Simulation summary

the reactant complex of the gas-phase protolysis RhCl(CO)2 + CH3C(O)OH → Rh(CH3C(O)O)(CO)2 + HCl, singlet by ωB97X-D3(BJ) → H–Cl separation for the bond created by the reaction 1.94 angstrom, Mayer bond index of the H-Cl bond that the reaction creates 0.21
the transition state of the gas-phase protolysis SiHCl3 + CH3CH2OH → SiHCl2OCH2CH3 + HCl, singlet path by ωB97X-D3(BJ) → r(H–Cl) for the bond being formed 1.72 angstrom, Mayer's bond order for the nascent hydrogen-chlorine bond 0.38
transition state for the gas-phase protolysis reaction Ti(OH)3Cl + H2O → Ti(OH)4 + HCl, reaction path with 2S+1 = 1 by ωB97X-D3(BJ) → r(H–Cl) for the bond being formed 1.52 angstrom, Mayer's bond order for the nascent hydrogen-chlorine bond 0.56
the reactant complex of the gas-phase protolysis PtCl2(CO)2 + CH3CH2OH → Pt(CH3CH2O)Cl(CO)2 + HCl, singlet by ωB97X-D3(BJ) → H–Cl separation for the bond created by the reaction 2.58 angstrom, Mayer bond index of the H-Cl bond that the reaction creates 0.04
reactant adduct in the vapor-phase protolysis step MoOCl3F + HF → MoOCl2F2 + HCl, spin-zero state by ωB97X-D3(BJ) → H–Cl separation for the bond created by the reaction 2.48 angstrom, Mayer bond index of the H-Cl bond that the reaction creates 0.04
transition state for the gas-phase protolysis reaction Mo(OH)2Cl3 + H2O → Mo(OH)3Cl2 + HCl, along the doublet reaction coordinate by ωB97X-D3(BJ) → r(H–Cl) for the bond being formed 1.41 angstrom, Mayer's bond order for the nascent hydrogen-chlorine bond 0.69
reactant adduct in the vapor-phase protolysis step Zr(OH)3Cl + H2O → Zr(OH)4 + HCl, spin-zero state by ωB97X-D3(BJ) → H–Cl separation for the bond created by the reaction 2.66 angstrom, Mayer bond index of the H-Cl bond that the reaction creates 0.02
reactant adduct in the vapor-phase protolysis step SnCl4 + CH3CH2OH → Sn(CH3CH2O)Cl3 + HCl, spin-zero state by ωB97X-D3(BJ) → H–Cl separation for the bond created by the reaction 2.68 angstrom, Mayer bond index of the H-Cl bond that the reaction creates 0.00
gas-phase complex formed between PtCl2(CO)2 and CH3C(O)OH before protolysis releases HCl and leaves Pt(CH3C(O)O)Cl(CO)2, spin-zero state by ωB97X-D3(BJ) → H–Cl separation for the bond created by the reaction 2.25 angstrom, Mayer bond index of the H-Cl bond that the reaction creates 0.10
reactant adduct in the vapor-phase protolysis step MoO(OH)Cl3 + H2O → MoO(OH)2Cl2 + HCl, spin-zero state by ωB97X-D3(BJ) → H–Cl separation for the bond created by the reaction 2.77 angstrom, Mayer bond index of the H-Cl bond that the reaction creates 0.00
the transition state of the gas-phase protolysis GeCl3I + HI → GeCl2I2 + HCl, singlet path by ωB97X-D3(BJ) → r(H–Cl) for the bond being formed 1.47 angstrom, Mayer's bond order for the nascent hydrogen-chlorine bond 0.56
TS for the gas-phase reaction MoOCl4 + CH3C(O)OH → MoO(CH3C(O)O)Cl3 + HCl, a protolysis, reaction path with 2S+1 = 1 by ωB97X-D3(BJ) → r(H–Cl) for the bond being formed 1.29 angstrom, Mayer's bond order for the nascent hydrogen-chlorine bond 0.95